clean Ir(111), surface Ir atom (bonded to 9 Ir, and to 2 C of the adsorbate; 0.2 Å above the adsorbate-free surface's top heavy atom) beside intact adsorbed CoCp2, coverage 0.98 per nm²
functional: PBEsol ΔSCF on r2SCAN+rVV10 geometries
remark: its lab check passed, but had no case like this; partly dissociated, with a bond stretched by over 18%; may be in another magnetic state
core-level Ir 4f7/2 binding energy (from the Fermi level, calibrated to one measured line): 60.66 eV
core-level Ir 4f7/2 binding-energy shift (relative to the substrate's own line): -0.14 eV